[r2SCAN+rVV10] hydroxylated monoclinic HfO2(-111), with 2.3 terminal OH and 2.3 bridging OH per nm², reaction C4H9S* + H* → BuSH at a full inhibitor layer of butanethiol (bound by BuSH + OH* → C4H9S* + H2O; 3.8 per nm²), 1.31 nm² cell (remark: the saddle may be that of another motion): net Bader charge of the reacting Hf atom at the TS = 2.68 e, net Bader charge of the reacting O atom at the TS = -1.26 e, net Bader charge of the reacting H atom at the TS = 0.02 e, net Bader charge of the reacting S atom at the TS = -0.08 e